With DFT-PBE, we obtain for ZnMgGa2Ge2 (space group P3m1) (on the lattice of LiMgGa2Ge2) a N(E) within ~0.2 eV of EF of 0.333 states/eV per atom.
With DFT-r2SCAN, we obtain for iron trigallide (space group P4_2/mnm) (+2.4% isotropic strain within the (001) plane) a me* of 1.06 m0.
With mBJ, we obtain for Al3 B3 N8 Sc2 (space group Pm) (4 GPa) a me* of 1.68 m0.
With DFT-PBEsol, we obtain for CdIn2O4 (space group Imma) (+1.5% biaxial strain in the (001) plane) a unit-cell edge length a of 6.472 angstrom, a b lattice parameter of 6.675 angstrom, a lattice parameter c of 9.043 angstrom, a mass density of 6.904 g/cc, a mean nearest-neighbour distance of 2.127 angstrom and a minimum distance from Cd to its nearest neighbors of 2.288 angstrom. In experiments on unstrained CdIn2O4 (spinel, Fd-3m), the density is 6.92 g/cm³ (powder).
With DFT-HSE06, we obtain for Ge5 Si3 Sn2 (space group I-4m2) (-1.2% isotropic strain within the (001) plane) a calculated band gap of 0.78 eV.
Calculations on Cd2SeTe (space group P3m1) (+3% biaxial strain in the (0001) plane, other dimensions held) with DFT-PBE yield an E_strained − E_unstrained of 14.86 meV atom⁻¹ and a mean in-plane stress σ∥ (positive = tensile) of 2.379 GPa.
Calculations on Pb2AlNbO6 (space group Pmm2) with DFT-PBEsol yield a heat of formation of -2.22 eV atom⁻¹.
With DFT (LDA), we obtain for Hf1 O6 Pb2 Ti1 (space group Fm-3m) (-1% isotropic strain within the (001) plane) a mean atomic volume of 12.5 Å^3/atom.